NiZnLa2O6 in R-3 was studied in r2SCAN+U, where its hole mass (in the ab plane) equals 1.4 m_e and its hole mass (along c) equals 1.1 m_e.
HfCs2Cl4F2 in C2/m was studied in r2SCAN+rVV10, where its electron mass (along b) equals 1.0 m_e and its electron mass (at 23° from c) equals 12 m_e.
Within r2SCAN meta-GGA, GaIr2Sc in P4/mmm is found to have an electrons per atom (filled shells, Sc 3d) of 1.9, a band centre from the Fermi level (filled shells, Sc 3d) of -3.33 eV, an electrons per atom (filled shells, Ir 5d) of 8.1, a band centre from the Fermi level (filled shells, Ir 5d) of -3.02 eV, an electrons per atom (filled shells, Ga 4s) of 1.1 and a band centre from the Fermi level (filled shells, Ga 4s) of -7.99 eV.
Within r2SCAN meta-GGA, Sc3Au4Ga2 in C2/m is found to have a unscreened plasma energy of free electrons of 4.49 eV, a least unscreened plasma energy over polarisations of 3.57 eV, a lowest plasmon of 12.18 eV, a plasmonic quality −ε1/ε2 at 633 nm of 0.04, a sunlight absorbed by an opaque piece of 42 % and a daylight through a 10 nm film of 32 %.
Within r2SCAN meta-GGA, Au3Sr5 in I4/mcm is found to have a permittivity at 633 nm (ε1) of -11 and a permittivity at 633 nm (ε2) of 10.
Nb3N in Pnma was studied in r2SCAN meta-GGA, where its field gradient Vzz (N) equals -0.88 ×10²¹ V/m², its field gradient's asymmetry (N) equals 0.11, its quadrupole coupling size (N) equals 0.437 MHz and its highest NQR line (N) equals 0.340 MHz.
Within r2SCAN meta-GGA, Mo5Ti2 in R-3m is found to have a reflectance (450 nm) of 59 %, a reflectance (550 nm) of 62 %, a reflectance (633 nm) of 63 % and a reflectance (650 nm) of 64 %.
Within r2SCAN+rVV10, AgCsPS3 in C2/m is found to have a field gradient Vzz (Cs) of 4.84 ×10²¹ V/m², a field gradient's asymmetry (Cs) of 0.84, a quadrupole coupling size (Cs) of 0.401 MHz, a highest NQR line (Cs) of 0.079 MHz, a field gradient Vzz (Ag) of -22.9 ×10²¹ V/m² and a field gradient's asymmetry (Ag) of 0.14.
RuCo2ZrB in P4/mmm was studied in r2SCAN meta-GGA, where its absorption of a small sphere in water (400 to 700 nm) equals 8.3 μm²/μm³ and its absorption of a small sphere in water (700 to 1350 nm) equals 3.3 μm²/μm³.
K2Pt(H2O2)(CN)4 in C2/c was studied in r2SCAN shifted to the HSE06 gap, where its calculated onset above band gap equals 0.00 eV, its onset of direct absorption at 10 per μm equals 2.46 eV, its direct absorption at 589 nm equals 0.00 per μm and its efficiency of an ideal solar cell 0.5 μm thick by direct absorption equals 13.5 %.
Np3PbCs2S8 in R3m was studied in r2SCAN+rVV10, where its energy above hull equals 97 meV/atom, its cohesive energy equals 4.69 eV/atom, its density equals 5.04 g/cm³ and its formation energy with spin-orbit coupling equals -1.531 eV/atom.
Within r2SCAN meta-GGA, Au7Mg in I4/mmm is found to have a reflectance (450 nm) of 45 %, a reflectance (550 nm) of 68 %, a reflectance (633 nm) of 87 % and a reflectance (650 nm) of 87 %.
Within r2SCAN+rVV10, YCeBr5 in P2_1/m is found to have an electron density of states mass of 8.4 m_e, an effective density of conduction states at 300 K of 6.2e+20 per cm³, a distance to the next conduction band of its spin of 0.01 eV, a distance to the conduction bottom of the other spin of 0.15 eV, a hole mass of 5.3 m_e and a hole density of states mass of 5.3 m_e.
Within r2SCAN meta-GGA, Cu5Pd4Sb in P-1 is found to have a field gradient Vzz (Sb) of 9.64 ×10²¹ V/m², a field gradient's asymmetry (Sb) of 0.73, a quadrupole coupling size (Sb) of 127 MHz and a highest NQR line (Sb) of 35.0 MHz.
RuZr5Sb3 in P6_3/mcm was studied in r2SCAN meta-GGA (remark: metallic, and in good metals electrons carry most of the heat), where its bulk over shear modulus equals 2.98, its longitudinal sound speed equals 4.63 km/s, its transverse sound speed equals 2.23 km/s, its mean sound speed equals 2.51 km/s, its Debye temperature equals 269 K and its minimum lattice thermal conductivity equals 0.66 W/(m K).
Within r2SCAN meta-GGA, Pd2Zr3N in Cmmm is found to have a mean interband ε2 from 800 to 2500 nm of 36.